DFT results

When Tl2AgBr3Cl (Amm2) is calculated with HSE06, the maximum absolute site-projected moment within Ag spheres is 0.31 Bohr magnetons, the maximum absolute site-projected moment within Br spheres is 0.14 Bohr magnetons and the maximum absolute site-projected moment within Cl spheres is 0.10 Bohr magnetons.

We ran r²SCAN+U on Ca2MnAsO6 (P21/m, monoclinic) and found that its hole mass 8° off [10−1] is 3.6 m_0, its hole mass 8° off [101] is 8.7 m_0 and its b-axis hole effective mass is 13 m_0.